Sn at the [1-10] Σ11 (113) symmetric tilt grain boundary in bcc Mo, substituting for Mo 3.1 Å from the boundary plane, one solute atom per 0.99 nm² | r2SCAN meta-GGA (remark: this method missed its lab check) | energy change on moving the solute from a substitutional site in bulk Mo to the segregation site: -0.53 eV